Computed values

1. thermal ALD of Mo on Mo(110) from Mo(PF3)6, then NH3, doses: 10 Pa for 2 s then 100 Pa for 10 s, with 5 s purges: a mean-field microkinetic model on RPBE//rev-vdW-DF2 (worse than guessing on published processes) (remark: this model missed its lab check; no growth of Mo; that may be false, as this functional puts deposition too far uphill) net Mo growth per cycle (100 °C) 0.00 atoms/nm², net Mo growth per cycle (200 °C) 0.00 atoms/nm², net Mo growth per cycle (300 °C) 0.00 atoms/nm², net Mo growth per cycle (400 °C) 0.00 atoms/nm²